First-principles data

Compound, Space group, Method, Remark, Energy relative to the C2/c structure [meV/atom]
AsS, "F-43m, no. 216", PBEsol+D3, doubtful: it includes the strain energy of another functional's geometry, 584.0
KAlTe2, Cccm, SCAN+rVV10, -, 31.59